We ran r2SCAN+U on LuMo2O6 (space group Pna21) and found that its E_f is -2.55 eV/atom. When MgCd3Sb8 (space group C222) (temperature: 300) is calculated with r2SCAN+rVV10, the lattice contribution to the c-axis thermal conductivity at 300 K from Boltzmann transport theory at the r2SCAN level is 1.91 W m-1 K-1. When tetragonal BaPbTi2O6 (space group I4mm, #107) is calculated with r2SCANh, the magnetization M is 0.00 μB per atom. When tetragonal YTaPt2Sn2(102) surface (space group I-42d, #122) is calculated with DFT (r2SCAN), the surface formation energy is 1.75 J/m2. We ran DFT (r2SCAN) on rhombohedral NaBiTeSe (space group R3m, #160) and found that its magnetization M is 0.00 μB per atom. When hexagonal CsSnAs (space group P63mc, #186) (temperature: 600, bands: hse06, carriers: holes, doping: 19) is calculated with strained cells' levels (r2SCAN, without spin-orbit coupling), the valence-band deformation potential is 1.2 eV. When rhombohedral Ga2As2HBr (space group R3m, #160) is calculated with HSE06+D3, the calculated energy band gap is 1.95 eV. We ran hybrid DFT (HSE06) on monoclinic CsTiO(NO3)3 (space group P21, #4) and found that its calculated minimum direct band gap is 4.15 eV and its calculated electronic band gap Eg with SOC included is 4.15 eV. When monoclinic PbCu2O2 (space group C2/c, #15) (temperature: 300) is calculated with r2SCAN+U, the c-axis lattice thermal conductivity at 300 K from the Boltzmann transport equation with r2SCAN+U is 3.50 W m-1 K-1. We ran DFT (PBEsol) on monoclinic KNa8V3O3S9 (space group Cc, #9) and found that its E_f is -1.37 eV/atom. We ran DFT (r2SCAN) on orthorhombic MgSe2 (space group Pnnm, #58) (temperature: 300) and found that its maximum directional lattice thermal conductivity at 300 K from the Boltzmann transport equation with r2SCAN is 8.85 W m-1 K-1, its mean κ_lat at 300 K with no phonon–isotope scattering (r2SCAN phonon BTE) is 7.12 W m-1 K-1, its four-phonon contribution to the total scattering rate of heat-carrying phonons at 300 K (BTE, r2SCAN) is 11.4 %, its thermal-conductivity-weighted median phonon mean free path at 300 K from r2SCAN BTE calculations is 28.3 nm, its r2SCAN phonon thermal conductivity in the a direction at 300 K from Boltzmann transport theory is 6.31 W m-1 K-1 and its lattice thermal conductivity along the b axis at 300 K (BTE, r2SCAN) is 5.24 W m-1 K-1. We ran DFT (r2SCAN) on orthorhombic RbCu2VTe4 (space group Ama2, #40) and found that its E_f is -0.53 eV/atom.